First-principles data

Task: estimate the HISS result for a substitutional sulfur impurity at the oxygen site (SO) in monoclinic zirconia (on the O site with 3 Zr neighbours at a mean 2.09 Å, net spin 0 μB at charge +6 and 1 μB at charge +5, in a metastable form at charge +5) (remark: it has rearranged away from the named sites; one charge is never the lowest (negative U); an unsure charge correction).
Answer: generalized coordinate change ΔQ, charge states +6/+5 1.89 amu^½ Å and largest shift in atomic position between the relaxed +6 and +5 charge states 0.14 Å